We ran DFT (r2SCAN) on MnNi3CuIn [R3m, No. 160] and found that its maximum magnetic moment on an individual atom is 4.02 μB, its saturation magnetisation μ_0M_s is 0.76 T, its magnitude of the spin polarization at the Fermi level is 35 % and its energy by which FM order is favored over the best competing order is 92 meV per magnetic atom.